Compound; Space group; System; Method; Calculated E_gap [eV]
RaCr2Bi2; I4/mmm; -1% biaxial strain in the (110) plane; HSE06; 0.00
SnHg2Be3Se6; C2; -; r2SCAN; 1.25
C10H6Br2AgI4N2; P-1; at 1 GPa; HSE06+D3(BJ); 0.00
Ga2CS; P-4m2; -; HSE06; 1.10